First-principles data

InGa2Al3As2P4 (P1, triclinic), neutral In antisite on the Al site (InAl) (site 3 of 3), vs. pure elements, 36 atoms/cell / r2SCAN+D4 (remark: doubtful: it includes the strain energy of another functional's geometry) / energy of formation 0.71 eV
Sb, (0001) film, about 11 Å thick / DFT (PBEsol) (remark: doubtful) / work function Φ 4.47 eV
Hf6NiSb2 (P31m), Cd substituting for Sb, 1 in 6 / DFT (PBE) / unit-cell edge length a 7.782 Å / lattice constant c 3.569 Å / average distance from the dopant site to its 9 nearest neighbors 3.006 Å / volumetric strain based on volume per atom 0.042 %
ZrTi3O8 (zirconium titanium oxide) (Cm, monoclinic), neutral Zr antisite on the Ti site (ZrTi) (site 3 of 3), 36 atoms per supercell / RPBE / computed maximum bandgap in the neighbourhood of the Fermi energy 2.432 eV / computed HOMO-LUMO gap 2.432 eV
MgSb2 (magnesium antimonide) (P2_1/m, monoclinic), (010) facet, 8.1 Å thick film / DFT (PBEsol) / specific surface energy 0.44 J m⁻²
HfZrS2Se2 (Cm), sheet, 1 layer / r2SCAN meta-GGA (remark: doubtful) / m_e* 0.41 m_0
TiNb3Ru6Al2 (P-3m1), (10-10) surface, 11.3 Å film / rev-vdW-DF2 / work function Φ 4.19 eV
PtI2 (platinum iodide) (P-1, triclinic), Au on the Pt site (AuPt), substituted fraction x = 1/12 / PET-OMat-S+D3(BJ) (machine-learned potential) / substitution energy E_sub 0.26 eV